Computed values

1. RbLiSeCl6 (space group P312): r2SCAN+rVV10 theoretical band gap 3.27 eV
2. Cs2U3PuO12 (cesium uranium plutonium oxide) (space group #166): r2SCAN n-type DOS effective mass 11 m0, NC (300 K) 8.5e+20 per cm³, energy distance to the next-lowest conduction band with the same spin orientation 0.02 eV, energy distance to the bottom of the conduction band of opposite spin 0.02 eV, mh* (DOS) 14 m0, effective density of states in the valence band at 300 K 1.4e+21 per cm³
3. WCrLaCaO6 (space group #7): r2SCAN+U magnetic moment per atom 0.10 μB/atom
4. intermetallic Ba3In8Bi3 (space group #71): r2SCAN+rVV10 theoretical band gap with SOC 0.00 eV